DFT results

formula & space group & theory & density of states at the Fermi level [per eV per atom] \\
\hline
Sc₄Pd₂CuGa & R3̄m & DFT (r2SCAN) & 0.57 \\
Sc₂SbTe & P4/mmm & r2SCAN+rVV10 & 0.47 \\
ZrNbB₂ & Amm2 & DFT (r2SCAN) & 0.35 \\
Y₂CoIrSi₄ & Amm2 & DFT (r2SCAN) & 0.41 \\
Ca₃Ir₂Ge₃ & Cmcm & DFT (r2SCAN) & 0.52 \\
Ca₂MgAl₂ & Immm & DFT (r2SCAN) & 0.51 \\
Ir₄SiP & P4/mmm & DFT (r2SCAN) & 0.59 \\
La₈IrGe₂ & C2/m & DFT (r2SCAN) & 0.80 \\
Hf₃MoMn₈ & P1 & DFT (r2SCAN) & 0.74 \\
Y₄AuS₃ & Cmmm & DFT (r2SCAN) & 0.58 \\
Y₂Sc₃Cu₂ & C2/m & DFT (r2SCAN) & 0.69 \\
IrPd₂Zn₈ & Immm & DFT (r2SCAN) & 0.30 \\
Pd₄CuZn₈ & Pmm2 & DFT (r2SCAN) & 0.25 \\
MgHfZnGa & Pmmm & DFT (r2SCAN) & 0.30 \\
BaRhIn₂ & Cmcm & DFT (r2SCAN) & 0.45 \\
Y₃As₂Te & P3̄m1 & r2SCAN+rVV10 & 0.23 \\